Simulation summary

## BaCu$_3$Zn$_9$ (space group C2/m, No. 12)
DFT (r2SCAN) results
worst-axis resistivity scaling figure of merit ρ$_0$ × λ: 14.8 ×10⁻¹⁶ Ω m²

## Sc$_5$Ge$_2$ (space group C2/c, No. 15)
DFT (r2SCAN) results
highest spin moment in any atom-centred sphere: 0.30 μ_B

## CaNi$_3$As$_2$ (space group C2/m, No. 12)
DFT (r2SCAN) results
formation energy per atom: -0.64 eV per atom

## Sr$_3$SbBO$_3$ (space group P6$_3$/mmc, No. 194)
DFT (r2SCAN) results
m$_e$*: 0.86 m0

## CsRb2V3F12 (space group P-1)
hybrid DFT (HSE06) results
theoretical lowest direct bandgap: 3.33 eV

## Na$_3$BaSr$_2$BiSb$_2$ (space group Amm2, No. 38)
r2SCAN+rVV10 shifted to the HSE06 gap results
zero-frequency electronic refractive index: 2.98
electronic contribution to the dielectric constant: 8.86
n(589 nm): 3.89
Δn(λ → ∞): 0.009
refractive-index anisotropy at 589 nm: 0.555
optical absorption edge at 1 μm⁻¹ (direct transitions only): 1.61 eV

## Mg$_3$In$_{13}$ (space group P4/mmm, No. 123)
DFT (r2SCAN) results
interband ε$_2$ at 0.5 eV: 202
interband ε$_2$ at 0.75 eV: 143
interband ε$_2$ at 1 eV: 104
interband ε$_2$ at 1.25 eV: 57
interband ε$_2$ at 1.5 eV: 30
interband ε$_2$ at 2 eV: 12

## MgRu$_2$Sb$_2$ (space group I4/mmm, No. 139)
hybrid DFT (HSE06) results
theoretical band gap in the presence of spin-orbit coupling: 0.00 eV